Calculated properties

| Compound | System | Method | Remark | Result |
|---|---|---|---|---|
| van der Waals bilayer of MoSSe in AbA BcB registry with the Se sides of its two Se-Mo-S layers facing each other | under a vertical pressure of 8 GPa, sites lettered from the bottom, anions in capitals | rev-vdW-DF2 | not checked against measurements; sensitive to the choice of valence shells | d_int (distance between the layers' facing atomic planes) 2.692 angstrom |
| a parallel bilayer of boron phosphide in Ab Bc stacking | sites lettered from the bottom, anions in capitals | DFT (LDA) | not checked against measurements | d_int (distance between the layers' facing atomic planes) 3.536 angstrom; ΔV (top vacuum − bottom vacuum) 146.2 mV; wavenumber of the rigid-layer shear mode 34.4 cm⁻¹; rigid-layer compressional mode frequency 68.1 cm⁻¹; difference in mean electrostatic potential at the atomic sites (upper layer minus lower) 150.8 mV |
| a parallel bilayer of CdI2-type ZnCl2 on PtS2 in AbC AbC stacking | sites lettered from the bottom, anions in capitals, strained to a common lattice | r2SCAN+rVV10 | not checked against measurements | d_int (distance between the layers' facing atomic planes) 3.083 angstrom; ΔV (top vacuum − bottom vacuum) 184.5 mV; rigid-layer compressional mode frequency 31.3 cm⁻¹; 2D electron density lost by the bottom layer to the top layer -4.93 ×10¹² cm⁻² |
| antiparallel bilayer of Sb2Te3 in AbCaB CbAcB stacking | sites lettered from the bottom, anions in capitals | r2SCAN+rVV10 | - | d_int (distance between the layers' facing atomic planes) 3.097 angstrom; wavenumber of the rigid-layer shear mode 11.7 cm⁻¹; rigid-layer compressional mode frequency 19.4 cm⁻¹ |
| bilayer of BiTeBr (Te-Bi-Br from the bottom) on BiTeBr (Br-Bi-Te from the bottom) in AcB CbA stacking | sites lettered from the bottom, anions in capitals | DFT (LDA) | not checked against measurements | d_int (distance between the layers' facing atomic planes) 3.088 angstrom; wavenumber of the rigid-layer shear mode 11.9 cm⁻¹; rigid-layer compressional mode frequency 26.0 cm⁻¹ |
| bilayer of MoSiGeN4 (N-Si-N-Mo-N-Ge-N from the bottom) in AbBcBbA BaAcAaB stacking | sites lettered from the bottom, anions in capitals | optB86b-vdW | not checked against measurements | d_int (distance between the layers' facing atomic planes) 2.830 angstrom; ΔV (top vacuum − bottom vacuum) -1125.9 mV; wavenumber of the rigid-layer shear mode 22.5 cm⁻¹; rigid-layer compressional mode frequency 31.7 cm⁻¹ |
| bilayer of α-In2Se3-type Ga2Te3 (fourfold side down) on α-In2Se3-type Ga2Te3 (fourfold side up) in AcBbA BaAcB stacking | sites lettered from the bottom, anions in capitals | rev-vdW-DF2 | not checked against measurements; rough, as the gap is nearly or fully closed; a layer's own planes slip at some shifts, so it may keep its form only by symmetry; sensitive to the choice of valence shells | d_int (distance between the layers' facing atomic planes) 3.442 angstrom |
| bilayer of GaSe-type GaInS2 (S-In-Ga-S from the bottom) on GaSe-type GaInS2 (S-Ga-In-S from the bottom) in AbbA BaaB stacking | sites lettered from the bottom, anions in capitals | DFT (LDA) | not checked against measurements | d_int (distance between the layers' facing atomic planes) 2.913 angstrom; wavenumber of the rigid-layer shear mode 14.9 cm⁻¹; rigid-layer compressional mode frequency 29.6 cm⁻¹ |
| bilayer of GaSe-type In2SSe (S-In-In-Se from the bottom) in AbbA BaaB stacking | sites lettered from the bottom, anions in capitals | DFT (LDA) | not checked against measurements | d_int (distance between the layers' facing atomic planes) 2.906 angstrom; ΔV (top vacuum − bottom vacuum) 328.2 mV; wavenumber of the rigid-layer shear mode 13.5 cm⁻¹; rigid-layer compressional mode frequency 27.1 cm⁻¹ |
| parallel bilayer of CdI₂-type ZnBr₂ on SnSe₂, strained to a common lattice, AbC AbC stacked | sites lettered from the bottom, anions in capitals, strained to a common lattice | rev-vdW-DF2 | not checked against measurements; sensitive to the choice of valence shells | d_int (distance between the layers' facing atomic planes) 3.173 angstrom |
| bilayer of GaSe-type Ga2SSe (S-Ga-Ga-Se from the bottom) on GaSe in AbbA BccB stacking | sites lettered from the bottom, anions in capitals, strained to a common lattice | r2SCAN+rVV10 | not checked against measurements | d_int (distance between the layers' facing atomic planes) 3.225 angstrom; ΔV (top vacuum − bottom vacuum) 195.9 mV; wavenumber of the rigid-layer shear mode 14.3 cm⁻¹; rigid-layer compressional mode frequency 25.7 cm⁻¹; 2D electron density lost by the bottom layer to the top layer 0.91 ×10¹² cm⁻² |
| a parallel bilayer of GaSe-type AlS on PtS2 in AbC AbbA stacking | sites lettered from the bottom, anions in capitals, strained to a common lattice | r2SCAN+rVV10 | not checked against measurements | d_int (distance between the layers' facing atomic planes) 3.102 angstrom; ΔV (top vacuum − bottom vacuum) 227.5 mV; wavenumber of the rigid-layer shear mode 19.6 cm⁻¹; rigid-layer compressional mode frequency 32.5 cm⁻¹; 2D electron density lost by the bottom layer to the top layer -6.28 ×10¹² cm⁻² |
| a parallel bilayer of CdI2-type CaCl2 in AbC AbC stacking | sites lettered from the bottom, anions in capitals | DFT (LDA) | not checked against measurements | d_int (distance between the layers' facing atomic planes) 2.805 angstrom; wavenumber of the rigid-layer shear mode 21.0 cm⁻¹; rigid-layer compressional mode frequency 41.4 cm⁻¹ |
| bilayer of PtSSe (S-Pt-Se from the bottom) in AbC AbC stacking | sites lettered from the bottom, anions in capitals | rev-vdW-DF2 | not checked against measurements; sensitive to the choice of valence shells | d_int (distance between the layers' facing atomic planes) 2.533 angstrom |
| GaSe-type Ga₂SeTe bilayer in AbbA BaaB stacking with the layers facing each other through their Se planes, each layer Se-Ga-Ga-Te from the interface outward | sites lettered from the bottom, anions in capitals | DFT (LDA) | not checked against measurements | d_int (distance between the layers' facing atomic planes) 3.079 angstrom; wavenumber of the rigid-layer shear mode 12.7 cm⁻¹; rigid-layer compressional mode frequency 24.8 cm⁻¹ |
| ZrS₂ monolayer on a polar CuBiP₂S₆ monolayer | √3×√3 on 1×1 cells, rotated by 30°, the polar layer strained to fit, the polar layer's dipole away from ZrS2, which lies on its side without the Cu | optB86b-vdW | not checked against measurements | d_int (distance between the layers' facing atomic planes) 3.010 angstrom; voltage of the top-side vacuum with respect to the bottom-side vacuum -0.364 V |